Task: estimate the PBE+D3(BJ) result for Ga2O3 (space group Ia-3) (at 20 GPa).
Answer: calculated band-gap energy 3.0 eV
Measurements on Ga2O3 (β, C2/m) at ambient pressure find a band gap of 4.8 eV (298 K).

Task: estimate the vdW-DF-cx result for Pb5S3Te2 (space group R-3m).
Answer: formation energy from the elements -0.6 eV per atom

Q: What does HSEsol give for rutile O2Sn (space group P42/mnm)?
A: The calculated minimum direct band gap is 2.270 eV.
Experimentally, it has a band gap of 3.6 eV (n-type).

Q: What does LDA give for ordered Ta0.8Nb0.2C (space group R-3m) (+1% (0001) biaxial strain)?
A: The DOS near E_F (about ±0.2 eV) is 0.349 states/eV per atom, the E_strained − E_unstrained is 4.207 meV atom⁻¹ and the average in-plane stress (tensile positive) is 6.304 GPa.